DFT results

Task: estimate the r²SCAN result for ordered InSe₀.₅S₀.₅ in P4/mmm.
Answer: cell volume per atom 23.8 Å³ per atom

Q: What does r2SCAN+rVV10 give for LaScSb in I4/mmm?
A: The crystal density is 5.91 g cm⁻³, the decomposition energy (negative if stable) is -33 meV atom⁻¹ and the cohesion energy is 4.79 eV per atom.

Task: estimate the r2SCAN+rVV10 result for LaAcI₂ in P3̄m1.
Answer: net magnetization 0.00 μB per atom

Q: What does r2SCAN+rVV10 give for LuAlF₆ in R3̄?
A: The calculated E_gap is 7.76 eV.

Q: What does r²SCAN give for NaIF4 in I4/mcm?
A: The net magnetization is 0.00 μB per atom.

Q: What does r2SCAN, for the best-conducting or the mean polarisation give for 2H-tantalum diselenide in P6₃/mmc?
A: The lowest plasmon resonance energy (max-conductivity or avg. polarization) is 1.03 eV.

Task: estimate the r²SCAN result for PtSO4 in P42/m.
Answer: net magnetization 0.00 μB per atom

Task: estimate the r²SCAN result for PdPtP₄ in P2₁/c.
Answer: electronic dielectric constant 19.39

Q: What does r²SCAN give for KBaNb₂O₆ in Fm3̄m?
A: The E_form is -2.98 eV per atom.

Task: estimate the r²SCAN result for KLaWH9 in P-6m2.
Answer: crystal density 4.34 g cm⁻³, decomposition energy (negative if stable) 31 meV atom⁻¹, cohesion energy 3.10 eV per atom and total DOS at the Fermi energy 0.09 per eV per atom

Task: estimate the r²SCAN result for NaMnO₄ (sodium permanganate) in I4₁/a.
Answer: crystal density 3.05 g cm⁻³ and cohesion energy 4.08 eV per atom

Task: estimate the HSE result for SrBi₂O₆ in P3̄1m.
Answer: calculated E_gap 2.92 eV
When SrBi2O6 (P-31m) is measured, the optical gap is 1.93 eV (diffuse reflectance).